DFT results

Formula & System & Method & Remark & Result \\
\hline
Ge(110), with one H on each top Ge atom & etch step (*Ge)(*GeH)GeF2 + F2(g) → (*Ge)GeF3 + *GeHF (F2 breaking the Ge-Ge chain bond; once the site has reacted with 1 HF), 1.36 nm² cell & HSE06-D3(BJ)//r²SCAN+rVV10 & not checked against measurements & reaction energy (from the separated reactants to the product) -5.71 eV; reaction energy (from the separated reactants to the product, at the best site found) -5.96 eV \\
the reaction CH3C(C)CHC(CH2)CH3* → CH3C(C)CHC(CH)CH3* + H* on Ru(0001) & - & optB88-vdW//rev-vdW-DF2 & not checked against measurements & reaction energy (each species adsorbed separately) -0.42 eV \\
clean Mo(110) & reaction MoCl5 → MoCl4* + Cl*, 1.12 nm² cell & rev-vdW-DF2//r²SCAN+rVV10 & not checked against measurements & reaction energy (from the separated reactants to the adsorbed products) -6.98 eV \\
amorphous SiO2 with 4.1×10¹⁴ OH/cm² & reaction O-H* + SiH(NMe2)3 → O-Si(NMe2)3* + H2 (SiH(NMe2)3 = tris(dimethylamino)silane), 1.45 nm² cell & optB88-vdW//r²SCAN+rVV10 & not checked against measurements; one patch of a glass that a learned potential made; the slab has a lower form & reaction energy (from the separated reactants to the adsorbed products) -2.13 eV; reaction energy (from the separated reactants to the separated products) -2.03 eV; reaction energy (from the separated reactants to the separated products, with the surface annealed) -2.14 eV; desorption energy of the gaseous product 0.10 eV \\
non-crystalline Si3N4 & reaction Si-N + HCl → Si-Cl + H-N of one molecule with one Si-N bond, at one 1.74 Å bond picked for a low transition state, with the attacked Si bonded to 4 N, and the leaving N to 3 Si at angles of 91° and 124° to the bond & PBE0-D3(BJ) on r²SCAN+rVV10 geometries & the same calculation in r2SCAN+rVV10 missed its lab check on reaction energies; a learned potential made the glass; the molecule falls apart with no barrier; the attacked bond doesn't fully break & reaction energy (from the free gas and the empty glass, negative if favourable) 1.20 eV \\
the reaction Co(CO)2* → Co(CO)* + CO* on Co/Si-terminated CoSi2(110) & - & r²SCAN+rVV10//rev-vdW-DF2 & this method puts whole depositions too far uphill & reaction energy (each species adsorbed separately) -1.51 eV \\
reaction Ir(hfac)(CO)2* + O* → Ir(hfac)(CO)* + CO2* on Ir(111) & hfac: hexafluoroacetylacetonate & rev-vdW-DF2 & this method puts whole depositions too far uphill & reaction energy (each species adsorbed separately) 0.63 eV \\
CH3Br(ads) → CH3(ads) + Br(ads) on Si-terminated TaSi2(10-12) & - & RPBE//rev-vdW-DF2 & not checked against measurements & reaction energy (each species adsorbed separately) -1.54 eV \\
the reaction W(CH3)F5* + H* → WF5* + CH4* on W(110) & - & optB88-vdW//rev-vdW-DF2 & this method puts whole depositions too far uphill & reaction energy (each species adsorbed separately) -0.83 eV \\
non-crystalline HfAl2O5 & reaction Al-O + H2O → Al-OH + H-O of one molecule with one Al-O bond, lowest found in a search over such bonds & r²SCAN+rVV10 & this method missed its lab check on reaction energies; a learned potential made the glass; the search is unsure in glasses with a metal; the attacked bond doesn't fully break & reaction energy (from the free gas and the empty glass, negative if favourable) -0.92 eV \\
reaction TaF5* + H* → TaF4* + HF* on Al-terminated Al3Ta(110) & - & RPBE//rev-vdW-DF2 & this method puts whole depositions too far uphill & reaction energy (each species adsorbed separately) 0.87 eV \\
the reaction cyclo[CH(SiCl2)CHCHCHCH]* → (Cp)* + SiCl2* on Ni/Si-terminated NiSi(010) (axes b < a < c) & - & r²SCAN+rVV10//rev-vdW-DF2 & not checked against measurements & reaction energy (each species adsorbed separately) -0.33 eV \\
clean (001) surface of C54-TiSi2 & reaction MoO2Cl2 → MoOCl2* + O* at a full inhibitor layer of ethanol (bound by EtOH → C2H5O* + H*; 5.1 per nm²), 1.57 nm² cell & optB88-vdW//r²SCAN+rVV10 & not checked against measurements; the inhibitors move aside, over an unknown barrier; the slab has a lower form & reaction energy (from the separated reactants to the adsorbed products) -1.63 eV \\
dissociation of adsorbed Rh(CH2CHCHCH2) into adsorbed Rh(CH2CHCCH2) and H on Rh(111) & - & RPBE//rev-vdW-DF2 & this method puts whole depositions too far uphill & reaction energy (each species adsorbed separately) 0.24 eV \\
reaction Al(CH3)3* + CuCl* → Al(CH3)3Cl* + Cu* on Cu(111) & - & RPBE//rev-vdW-DF2 & this method puts whole depositions too far uphill & reaction energy (each species adsorbed separately) 0.04 eV \\
reaction Co(tmeda)Cl* → CoCl* + tmeda* on Co/Si-terminated CoSi(100) precovered with 15.4 Si per nm² & 1.56 nm² cell, tmeda: tetramethylethylenediamine & r²SCAN+rVV10//rev-vdW-DF2 & this method puts whole depositions too far uphill; the surface itself rearranges; an adsorbed state may be short-lived; the layer rearranges into a higher form than its reference, and a lower one may exist; the layer is metastable; the slab's lower magnetic state isn't used & reaction energy (each species adsorbed separately) 0.23 eV \\